single Au atom on unsupported 1H-phase MoSe2 monolayer with one substitutional O at an upper-face Se site, where it lands from above by r2SCAN+rVV10 => net Bader charge of Au -0.04 e, Hirshfeld magnetic moment of Au 0.54 μ_B, M_tot 1 μ_B, d_min(Au–Se) 2.66 angstrom